{"compound": "free-standing (110) slab of tetragonal (P42/nmc) Hf0.5Zr0.5O2 with 6 cation layers", "system": "indexed using lattice parameters 3.6, 3.6 and 5.2 Å, alternating planes of hafnium and zirconium, uptake of 1 NH3 per 26 Å² cell on each face", "method": "PBEsol on r2SCAN+rVV10 geometries", "remark": "not checked against measurements; it may have no barrier to the lower form; only metastable", "surface energy (mean of both faces, relative to the crystal and free NH3 at 0 K) [J/m²]": 1.11, "energy relative to the bulk monoclinic (P21/c) phase and free NH3 at 0 K [meV per cation]": 410.0, "energy change from the bare film (per NH3 taken up, negative if favorable) [eV]": -1.228}
{"compound": "a free-standing (010) film of 6 cation layers cut from polar orthorhombic (Pca21) HfO2", "system": "polar axis c, at -1.5% biaxial strain, bare", "method": "PBEsol on r2SCAN+rVV10 geometries", "remark": "not checked against measurements", "surface energy (mean of both faces, relative to the equally strained crystal) [J/m²]": 2.05, "energy relative to the bulk monoclinic (P21/c) phase without strain [meV per cation]": 625.7, "energy of the equally strained crystal that it was cut from relative to the bulk monoclinic (P21/c) phase without strain [meV per cation]": 80.1, "magnitude of the difference between its faces' vacuum levels [eV]": 0.00}
{"compound": "free-standing (101) slab of tetragonal (P42/nmc) ZrO2 with 5 cation layers", "system": "Miller indices refer to a 3.6 × 3.6 × 5.2 Å cell, 1 O per 45 Å² cell on each surface replaced by 2 Cl each", "method": "PBEsol on r2SCAN+rVV10 geometries", "remark": "not checked against measurements", "surface energy (mean of both faces, relative to the crystal and free HCl and H2O at 0 K) [J/m²]": 0.48, "energy relative to the bulk monoclinic (P21/c) phase and free HCl and H2O at 0 K [meV per cation]": 216.1, "energy of the crystal that it was cut from relative to the bulk monoclinic (P21/c) phase [meV per cation]": 78.7, "energy change from the bare film (per O replaced by 2 Cl, taking up HCl and giving off H2O, negative if favorable) [eV]": -2.006, "magnitude of the difference between its faces' vacuum levels [eV]": 0.00}